Calculations on an O atom (bonded to 3 In and 1 Ga at 1.94 to 2.27 Å) in non-crystalline In-Ga oxide of metal composition In:Ga = 2:1 (defect-free, quenched sample 3) with r²SCAN with semicore states (remark: such values missed their lab check; a learned potential made the glass; the sign means little, as η is near 1) yield a ¹⁷O NMR quadrupolar coupling parameter C_Q of 2.00 MHz.

Calculations on the (F$_\text{i}$–Cl$_\text{O}$) defect complex in monoclinic ZrO$_2$ (space group P2$_1$/c, monoclinic) (charge -1, spin 1/2, on the O site with 3 Zr at a mean 2.09 Å, about C1 symmetry, nucleus: Zr with 6 O at 2.12 to 2.30 Å and 1 Cl at 2.48 Å, with the most spin) with PBEsol on HSE06 geometries (remark: not checked against measurements) yield a quadrupolar coupling constant of ⁹¹Zr of -24.1 MHz.

With dielectric-dependent r²SCAN hybrid on r²SCAN geometries, we obtain for Cu interstitial at the P-core 30° Shockley partial dislocation in InP (space group F-43m, cubic) (Burgers vector 1/6⟨112⟩, line along ⟨110⟩, glide plane (111), core structure: glide set, with its core atoms paired along the line, one defect per 16.7 Å of line) (remark: the same calculation in r2SCAN missed its lab check in Si; includes the potential of a charged line, which depends on the cell) a segregation energy from the bulk (charge state +1) to the dislocation core (charge state -1), Fermi level at mid-gap, sign chosen so that positive means attraction of 0.80 eV.

Calculations on polar orthorhombic (Pca21) Hf0.5Zr0.5O2 with La on 3.12% of the cation sites, Gd on 3.12% of the cation sites and compensating vacancies on 1.56% of the O sites (stress-free, one quasi-random Hf15Zr15LaGdO63 cell, uniform polarization reversal with the polar and spacer layers swapping roles) with DFT (r2SCAN) (remark: the same calculation in r2SCAN+rVV10 missed its lab check; real films switch at far lower fields) yield a forward-switching intrinsic E$_c$, from the steepest gradient of the energy–polarization path of 10.0 MV/cm and a backward intrinsic coercive field (maximum-slope estimate from the switching path) of 10.4 MV/cm.

Calculations on an O atom (bonded to 2 Si at 1.64 to 1.65 Å with an angle of 157°; 2.6 Å from the defect's centre; 2.2 Å into the amorphous SiO2 from the interface) at an O vacancy (charge 0; 3.0 Å into the amorphous SiO2 from the interface) in a stack of SiO2 on Si0.5Ge0.5(001) strained to Si with HSE06 ΔSCF (remark: atoms' shifts narrowly missed their lab check; one small model of the interface; the alloy is an ordered stand-in) yield a ΔE$_B$(O 1s) referenced to the average line position inside the a-SiO$_2$ layer without the defect of -0.43 eV.

Calculations on the band of the O-H stretch of weakly hydrogen-bonded OH bonded to Si (the higher in wavenumber of 2 such; one mode per cell) at the reacting site before the step In-O-H* + HfCl4 → In-O-HfCl3* + HCl (earlier: InMe3 binds at O-H and loses Me as CH4, then H2O replaces the grafted group's Me with OH, releasing CH4 (twice)) on (101)-oriented alpha-cristobalite SiO$_2$ with 4.9 Q3 Si-OH surface sites per nm² (1.6 nm² cell) with r²SCAN+rVV10 (remark: such values missed their lab check in r2SCAN+rVV10) yield a harmonic vibrational wavenumber ν̃ of 3768 cm⁻¹ and a harmonic vibrational frequency upon H-to-D isotopic substitution of 2745 cm⁻¹.

With LAK on r²SCAN geometries, we obtain for a Zn atom (bonded to 4 O; 3.59 Å from the defect) at an O vacancy (charge 0; the missing O was bonded to 3 In and 1 Zn; nearest metals In at 1.2 Å, In at 2.2 Å, In at 2.4 Å, Zn at 2.6 Å and In at 3.6 Å) in non-crystalline In-Zn oxide of metal composition In:Zn = 2:1 (remark: such values missed their lab check; a learned potential made the glass; it may ionize in a larger cell) a ⁶⁷Zn NQCC (C_Q) of 22.6 MHz.

With r²SCAN+rVV10 on r²SCAN geometries, we obtain for one impact of a neutral 15 eV Ar atom on bare amorphous Al2O3 (incident along the normal, aimed at a point 0.1 Å from the middle of the widest gap between the top atoms, on a line that passes 0.60 Å from O 1.6 Å below the top and 1.78 Å from Al 1.7 Å below the top, slab at 0 K) (remark: not checked against measurements; one trajectory, not a mean; a learned potential made the glass; too near zero to tell its sign) an E(relaxed slab) + E(departed species at rest) − E(initial slab) − E(free projectile) of 0.02 eV.